Computed values

[HSEsol] Cs2AgCuBr6 (I4/mmm): E_f = -1.0 eV/atom
[r²SCAN+U+rVV10] manganese tungsten chloride (MnWCl5) (No. 20): largest atomic magnetic moment = 4.37 μ_B, μ_0M_s = 0.00 T, ferromagnetic stabilization energy relative to the lowest competing magnetic order = -179 meV per magnetic atom
[r2SCAN meta-GGA] ramsdellite MnO2 (Pnma): K0 = 154 GPa; vs experiment: MnO2 (pyrolusite, P42/mnm): bulk modulus 260 GPa (isothermal)
[r2SCAN meta-GGA] titanium iron silicide (TiFe5Si2) (No. 123): V/N = 11 Å3/atom
[GGA-PBE] Ca3Pb (Pm-3m): magnetic moment per atom = 0.0 μ_B/atom
[r2SCAN meta-GGA] manganese tin boride (Mn6Sn2B) (No. 164): magnetic moment per atom = 0.0 μ_B/atom
[r2SCAN meta-GGA] Li4O(O2) (No. 166): crystal density = 2.10 g/cm³, energy relative to competing phases = 67 meV per atom, cohesion energy = 3.77 eV/atom
[r²SCAN+rVV10] VPSO7 (No. 4): crystal density = 2.93 g/cm³, cohesion energy = 5.22 eV/atom
[HSE06 hybrid DFT] Rb2AgAuI6 (P21/c): calculated band-gap energy = 1.0 eV
[r2SCAN meta-GGA] vanadium ruthenium phosphide (V3RuP4) (No. 64): V/N = 13 Å3/atom
[HSE06 hybrid DFT] cesium copper mercury selenide (CsCuHgSe2) (No. 119): calculated minimum direct band gap = 1.36 eV
[r2SCAN meta-GGA] arsenopyrite-type rhodium diphosphide: crystal density = 6.04 g/cm³, energy relative to competing phases = -38 meV per atom, cohesion energy = 4.81 eV/atom; vs experiment: density 6.119 g/cm³ (x-ray)
[HSE06 hybrid DFT] barium yttrium palladium oxide (BaY2PdO5) (No. 127): calculated minimum direct band gap = 4.10 eV
[r2SCAN meta-GGA] Eu2Si2O7 (C2/m): K0 = 134 GPa
[r2SCAN meta-GGA] LaZnIn (P63mc): K0 = 60 GPa
[r2SCAN meta-GGA] double perovskite Ba2HoRuO6: ΔE for O2 release = 5.43 eV per molecule, mass loss as O2 in the first decomposition step = 6.3 %
[r2SCAN meta-GGA] RbLiSb2O6 (P-31m): V/N = 16 Å3/atom
[GGA-PBEsol] orthorhombic TiNiSi: crystal density = 5.83 g/cm³, N(EF) = 0.14 per eV per atom
[GGA-PBE] barium copper nickel oxide (Ba2CuNiO4) (No. 121): largest atomic magnetic moment = 0.32 μ_B, μ_0M_s = 0.05 T, abs((N_↑ − N_↓)/(N_↑ + N_↓)) at EF = 74 %, ferromagnetic stabilization energy relative to the lowest competing magnetic order = 5 meV per magnetic atom
[r²SCAN+rVV10] Cd3AsI3 (No. 6): magnetic moment per atom = 0.0 μ_B/atom
[GGA-PBEsol] lead thorium oxide (Pb2Th5O12) (No. 12): E_f = -3.3 eV/atom
[vdW-DF-cx] thallium samarium sulfide (TlSmS2) (No. 166) (remark: 4f moments left out): magnetic moment per atom = 0.0 μ_B/atom
[r²SCAN+U] lithium iron palladium fluoride (Li3Fe2PdF12) (No. 14): largest atomic magnetic moment = 4.03 μ_B, μ_0M_s = 0.00 T, ferromagnetic stabilization energy relative to the lowest competing magnetic order = -39 meV per magnetic atom
[r2SCAN meta-GGA] BaRh2Be2 intermetallic (No. 139), non-spin-polarized: E_f = -0.4 eV/atom